DFT results

According to rev-vdW-DF2, HfMoS2 [R3m] has a volume of 19.1 Å³ per atom.

At the r²SCAN's bands fitted to HSE06's (with spin-orbit coupling) level, BiGeTe3 [R-3] (temperature: 900, bands: hse06, doping: 20) shows a band gap of the bands used, in HSE06 with spin-orbit coupling, negative for an overlap of 0.16 eV.

At the r²SCAN, from the Fermi surface level, ZnAu3Ag4 [P4/mmm] shows a mean plasma frequency of 7.52 eV.

At the r²SCAN+U level, Tl5V3O12 [C2/c] shows a bulk modulus of 60 GPa.